Simulation summary

| Compound | Symmetry | System | Functional | Remark | Bulk modulus [GPa] | measured |
|---|---|---|---|---|---|---|
| Pt2LaZn | P4/mmm | - | DFT-PBE | - | 106 | - |
| PbGeBi₂ | R3m | - | PET-MAD-S 1.6 (machine-learned potential) | doubtful: it relaxed to a cell whose proportions differ from the given one's by over 8% | 32 | - |
| wurtzite InSb | - | - | SevenNet-l3i5 (machine-learned potential) | - | 36 | InSb (F-43m): bulk modulus 46.6 GPa (293 K) |
| Ca | Fm-3m | under 8 GPa pressure | DFT-PBE | - | 40 | Ca (fcc, Fm-3m) at ambient pressure: bulk modulus 18.4 GPa |
| Te₂MoO₉ | Cmmm | - | SevenNet-l3i5 (machine-learned potential) | - | 133 | - |
| RbPt₂S₃ | R-3m | - | MACE-MPA-0 (machine-learned potential) | - | 30 | - |
| Rb2Na2PBr | P4mm | - | PET-MAD-S 1.6 (machine-learned potential) | - | 17 | - |
| AgCuGeTe₃ | Cm | - | DFT-PBE | - | 43 | - |
| La3Sn | Pm-3m | - | DFT-r2SCAN | - | 44 | - |
| Heusler VNi₂Sn | Fm-3m | - | PET-OMat-S (machine-learned potential) | not the ground state | 153 | - |
| MgZn5O6 | Cm | - | rigid-ion Morse (force field) | - | 145 | - |
| BaSr₂Sn₃O₉ | P-3m1 | - | rigid-ion Morse (force field) | - | 155 | - |